Computed values

Within r2SCAN molecular dynamics, the recoil ejection of W from the surface of bare W(100) slab (single trajectory, 8.911 eV recoil of the topmost W atom along the outward surface normal, 9 W–W bonds to the substrate, cell area 0.80 nm², T = 0 K) is found to have a local magnetic moment in the atomic spheres of the W at 17.16 fs of 1.68 μ_B, a local magnetic moment in the atomic spheres of the W at 37.05 fs of 2.96 μ_B, a local magnetic moment in the atomic spheres of the W at 60.09 fs of 3.70 μ_B, a local magnetic moment in the atomic spheres of the W at 82.45 fs of 3.97 μ_B, a local magnetic moment in the atomic spheres of the W at 114.15 fs of 4.18 μ_B and a local magnetic moment in the atomic spheres of the W at 150.06 fs of 4.32 μ_B.